Calculated properties

DFT (r2SCAN) predicts that a Cd_Al center (site 1 of 2) in In2Ga2Al3Sb7 [Imm2] (1 in 6) has an energy of substitution of 0.7 eV.
PET-OMat-S (machine-learned potential) gives a B_Al center (site 3 of 3) in ordered Ga2.5Al1.5N3P [Cm] (1 in 6) an energy of substitution of 2.4 eV.
hybrid DFT (HSE06) gives a Ta_Sc center (14-fold site) in Sc3VRu4 [P4/mmm] (1 in 12) (remark: doubtful) an energy of substitution of -0.6 eV.
hybrid DFT (HSE06) gives Sc substituting for Ag in chalcopyrite AgInS2 [I-42d] (1 in 8) (remark: doubtful: it includes the strain energy of another functional's geometry) an energy of substitution of -1.0 eV.
hybrid DFT (HSE06) predicts that an In_Al center in YAlGeO5 [Pbam] (1 in 4) (remark: doubtful: it includes the strain energy of another functional's geometry) has an energy of substitution of 5.3 eV.
BEEF-vdW predicts that a Ti_Zr center (site 1 of 2) in HfZrMoN3 [P-6m2] (1 in 8) (remark: doubtful: it includes the strain energy of another functional's geometry) has an energy of substitution of 0.1 eV.
PET-OMAD-S (machine-learned potential) gives an I_Te center in SrPdTe [P63/mmc] (1 in 18) an energy of substitution of 0.6 eV.
DFT (PBEsol) gives N substituting for C (next to 4 Hf and 2 Zr) in Hf2Zr3C5 [C2/m] (1 in 15) an energy of substitution of -2.3 eV.
TM gives a Ga_Al center in AuAl [Cmcm] (1 in 12) (remark: doubtful: it includes the strain energy of another functional's geometry) an energy of substitution of 0.3 eV.
SevenNet-0 (machine-learned potential) predicts that Zn substituting for In (next to 3 Pd, 2 Pt and 6 Ti) in Ti2PtPdIn2 [P-6m2] (1 in 12) has an energy of substitution of -0.2 eV.
DFT (PBEsol) gives a Ti_Zr center in ZrNbV4 [F-43m] (1 in 4) an energy of substitution of 0.0 eV.
hybrid DFT (HSE06) predicts that a La_Sr center in SrY3Zn4 [P4/mmm] (1 in 4) has an energy of substitution of -0.5 eV.
hybrid DFT (HSE06) predicts that a Pt_Ag center in La6AgGa [C2/m] (1 in 4) has an energy of substitution of -1.8 eV.
r2SCAN+SOC predicts that Au substituting for Ag (13-fold site) in BaMg2Ag4Zn [R-3m] (1 in 16) (remark: doubtful: it includes the strain energy of another functional's geometry) has an energy of substitution of -0.7 eV.
SCAN+rVV10 predicts that a P_Se center (next to 4 Cd) in Cd3Hg3S4Se2 [P3m1] (1 in 6) (remark: doubtful: it includes the strain energy of another functional's geometry) has an energy of substitution of 2.1 eV.
rSCAN predicts that Sn substituting for B in BN [F-43m] (1 in 27) (remark: doubtful: it includes the strain energy of another functional's geometry) has an energy of substitution of 13.7 eV.
hybrid DFT (HSE06) predicts that a Hg_Cd center in BeCd2O3 [Cmc21] (1 in 16) has an energy of substitution of 1.8 eV.
DFT (r2SCAN) gives a Re_Ti center in L21 TiCu2Al (1 in 8) an energy of substitution of 2.8 eV.
hybrid DFT (HSE06) gives a Ni_Zn center in Sr3ZnN [R-3m] (1 in 7) an energy of substitution of 1.1 eV.
DFT (PBEsol) predicts that an In_Ga center in BaMg2Ag2Ga2 [R-3m] (1 in 8) has an energy of substitution of 0.1 eV.
SevenNet-l3i5 (machine-learned potential) predicts that a Br_S center (next to 4 Cd) in ordered Cd0.8Zn0.2S0.8Te0.2 [I-4m2] (1 in 12) has an energy of substitution of 0.0 eV.
PET-OMat-S (machine-learned potential) gives a Co_Si center (site 3 of 4) in ordered Ge0.25Si0.75 [P-4m2] (1 in 24) an energy of substitution of 1.8 eV.
hybrid DFT (HSE06) predicts that La substituting for U in UV2 [Fd-3m] (1 in 8) has an energy of substitution of 1.8 eV.
SG4 gives a Pb_Bi center (4-fold site) in Ba2Pd4SbBi3 [C222] (1 in 9) (remark: doubtful: it includes the strain energy of another functional's geometry) an energy of substitution of 0.3 eV.